DFT results

Calculations on Ga7Co2Mg3 (C2/c, No. 15) (r²SCAN geometry, a < c < b setting) with PBEsol + Boltzmann transport with a constant mean free path (remark: not checked against measurements) yield a transverse orbital magnetoresistance ratio averaged over three axes for field times mean free path of 100 T nm of 5.1 %, a transverse orbital magnetoresistance ratio averaged over three axes for field times mean free path of 1000 T nm of 110 %, a longitudinal orbital magnetoresistance Δρ/ρ at Bℓ = 100 T nm, averaged over three axes of 2.8 % and a longitudinal orbital magnetoresistance Δρ/ρ at Bℓ = 1000 T nm, averaged over three axes of 43 %.
With r²SCAN+rVV10, we obtain for a Si atom (in Cl5Si2; bonded to 3 Cl and Si) of the adsorbed product of the step O-H* + Si2Cl6 → O-Si(SiCl3)Cl2* + HCl (SiCl3 = trichlorosilyl) on low-cristobalite SiO2 (101) facet terminated by single silanols at 4.9/nm² (areal coverage of 0.61 per square nanometer) (remark: the product may have lower forms) a length of the shortest silicon–chlorine bond of 2.03 Å, a longest Si–Cl bond length of 2.05 Å, a Si–Si bond length of 2.34 Å and a perpendicular height above the outermost heavy atom of the adsorbate-free substrate of 2.1 Å.
With RPBE//rev-vdW-DF2, we obtain for the H-transfer step from adsorbed CH2CH to the Co(0001) surface, CH2CH* → C2H2* + H* an intrinsic activation energy of the surface step, from the adsorbed reactant of 0.25 eV.
Calculations on an O atom (bonded to 1 Ga and 3 Zn; 3.39 Å from the defect) at interstitial H (charge -1; as H on metal; nearest metals Zn at 1.7 Å, In at 1.9 Å, Zn at 2.7 Å, In at 2.9 Å and Ga at 3.3 Å) in amorphous InGaZnO4 with HSE06 on r²SCAN geometries (remark: such values missed their lab check; a learned potential made the glass; usually not the lowest form at this charge; includes a lasting rearrangement of the glass) yield a nuclear quadrupole coupling constant C_Q of ¹⁷O of -2.72 MHz.